cubic CsO4Cl in F-43m
functional: PBE0@PBE
calculated band gap: 8.24 eV

hcp Cd in P63/mmc, (0001) surface, 16.9 Å film
functional: GGA-PBEsol
mean distance to the nearest neighbour: 2.939 Å
distance between the film's outermost nuclei: 14.04 Å
shortest distance between two atoms: 2.939 Å

WSiC2 in Pmn21, (010) slab, 6.6 Å film
functional: GGA-PBEsol
mean distance to the nearest neighbour: 1.900 Å
distance between the film's outermost nuclei: 4.980 Å
shortest distance between two atoms: 1.879 Å

GaInScN3 in P21/m
functional: GGA-PBE
electron effective mass: 0.17 electron masses

NiTiSi2 in Pmn21, (100) slab, 7.6 Å film
functional: r²SCAN
remark: doubtful: it includes the strain energy of another functional's geometry
surface energy: 1.49 J/m²

ordered Ge0.125Si0.875 in R3, Sb_Ge defect, 1 in 4
functional: SevenNet-0 (machine-learned potential)
substitution energy: -0.02 eV

NiCoSi4 in R-3m
functional: GGA-PBEsol
lattice constant a: 3.768 Å
lattice constant c: 18.50 Å
density: 5.034 g/cm³
mean distance to the nearest neighbour: 2.290 Å
shortest distance between two atoms: 2.276 Å

Pt2GeSi in Pm
functional: r²SCAN
density of states within about 0.4 eV of the Fermi level: 0.237 states/eV per atom